First-principles data

| compound | case | theory | remark | result |
|---|---|---|---|---|
| zinc blende GaAs | P-on-Ga substitution, charge state +2 | DFT-r2SCAN | - | d(P–As) for the 4 closest As atoms 2.39 Å; force constant k of the P–As stretch (4 nearest As atoms) 4.6 eV/Å² |
| zinc blende BAs | P-on-B substitution, q = +1, spin S = 1/2 | DFT-PBEsol | rough, as its electronic state depends on the k-points | d(P–As) for the 3 closest As atoms 2.32 Å; force constant k of the P–As stretch (3 nearest As atoms) 7.0 eV/Å²; d(P–As) for the 4th nearest As atom 2.33 Å; bond-stretching force constant k between P and its 4th closest As atom 8.7 eV/Å² |